formula	space group	theory	mean Zr-site bond distance (CN = 7) [Å]
monoclinic zirconium tungsten oxide (ZrWO4)	Pc	DFT-PBE	2.169